{"formula": "BaCoRhO6", "sg": "P1, No. 1", "xc": "DFT-HSE06", "theoretical electronic band gap [eV]": 1.41}
{"formula": "Rb2ThUN4", "sg": "P2/m, No. 10", "xc": "DFT-HSE06", "theoretical electronic band gap [eV]": 2.39}
{"formula": "Cs2Li2CeO4", "sg": "C2/m, No. 12", "xc": "DFT-HSE06", "theoretical electronic band gap [eV]": 4.10}
{"formula": "CuFeI2Cl2", "sg": "P1, No. 1", "xc": "DFT-HSE06", "theoretical electronic band gap [eV]": 1.82}
{"formula": "Na2RuTeO6", "sg": "R3, No. 146", "xc": "DFT-HSE06", "theoretical electronic band gap [eV]": 2.11}
{"formula": "ordered Ba0.5Sr0.5Si2", "sg": "Pnma, No. 62", "xc": "DFT-HSE06", "theoretical electronic band gap [eV]": 1.25}
{"formula": "K2Cr3S6", "sg": "C2/m", "xc": "DFT-HSE06", "theoretical electronic band gap [eV]": 0.00}
{"formula": "C6H9ClN2O6P2", "sg": "P-1, No. 2", "xc": "DFT-HSE06", "theoretical electronic band gap [eV]": 3.36}
{"formula": "CaCoOS", "sg": "P63mc, No. 186", "xc": "DFT-HSE06", "theoretical electronic band gap [eV]": 3.33}
{"formula": "SrFeSbO5", "sg": "C2/c", "xc": "DFT-HSE06", "theoretical electronic band gap [eV]": 3.98}
{"formula": "TbCmV2O8", "sg": "I-4m2, No. 119", "xc": "DFT-HSE06", "remark": "4f levels left out", "theoretical electronic band gap [eV]": 4.04}
{"formula": "Rb2Cu2ThSe4", "sg": "C2/m, No. 12", "xc": "r²SCAN+rVV10", "theoretical electronic band gap [eV]": 1.03}
{"formula": "TiMn2Ir3", "sg": "Cmmm", "xc": "DFT-r2SCAN", "theoretical electronic band gap [eV]": 0.00}
{"formula": "C6H10S2", "sg": "P21/c", "xc": "DFT-HSE06", "theoretical electronic band gap [eV]": 4.52}
{"formula": "La6GeTe5", "sg": "C2/m, No. 12", "xc": "r²SCAN+rVV10", "theoretical electronic band gap [eV]": 0.00}
{"formula": "CsTlWS4", "sg": "P21/m, No. 11", "xc": "DFT-HSE06", "theoretical electronic band gap [eV]": 2.73}
{"formula": "AcAgS2", "sg": "P-421m, No. 113", "xc": "DFT-HSE06", "theoretical electronic band gap [eV]": 2.22}
{"formula": "TlAsO2", "sg": "Cc", "xc": "DFT-HSE06", "theoretical electronic band gap [eV]": 3.17}
{"formula": "Tl2(HF2)2F", "sg": "P-1", "xc": "DFT-HSE06", "theoretical electronic band gap [eV]": 3.54}
{"formula": "Rb2MgPo2", "sg": "Ibam, No. 72", "xc": "DFT-HSE06", "theoretical electronic band gap [eV]": 2.21}
{"formula": "NaAg2PO4", "sg": "I-42m", "xc": "DFT-HSE06", "theoretical electronic band gap [eV]": 1.90}
{"formula": "ZnTe", "sg": "P6422, No. 181", "experimental value": "ZnTe (F-43m): band gap = 2.26 eV (bulk)", "xc": "GW (G0W0@r²SCAN)", "theoretical electronic band gap [eV]": 1.56}
{"formula": "PdPtF6", "sg": "R-3, No. 148", "xc": "GW (G0W0@r²SCAN)", "theoretical electronic band gap [eV]": 3.39}
{"formula": "Na2Pb2Ge2O7", "sg": "P-3", "xc": "DFT-HSE06", "theoretical electronic band gap [eV]": 3.70}
{"formula": "LiGaSi", "sg": "F-43m", "xc": "DFT-HSE06", "theoretical electronic band gap [eV]": 0.55}
{"formula": "CsKLi2Se2", "sg": "P4mm", "xc": "DFT-HSE06", "theoretical electronic band gap [eV]": 3.20}
{"formula": "PbRuCl6", "sg": "C2/m, No. 12", "xc": "DFT-HSE06", "theoretical electronic band gap [eV]": 1.77}
{"formula": "La17Al4Ge9N33", "sg": "F-43m, No. 216", "xc": "DFT-HSE06", "theoretical electronic band gap [eV]": 2.83}
{"formula": "C14H12B2F8N2O2", "sg": "P21/c, No. 14", "xc": "r²SCAN+rVV10", "theoretical electronic band gap [eV]": 2.26}
{"formula": "Bi2Pd2O7", "sg": "Fd-3m", "xc": "GW (G0W0@r²SCAN)", "theoretical electronic band gap [eV]": 1.43}
{"formula": "CsHgF4", "sg": "C2/c", "xc": "DFT-HSE06", "theoretical electronic band gap [eV]": 2.34}
{"formula": "Tl4CeY3Se8", "sg": "R-3m, No. 166", "xc": "r²SCAN+rVV10", "theoretical electronic band gap [eV]": 0.94}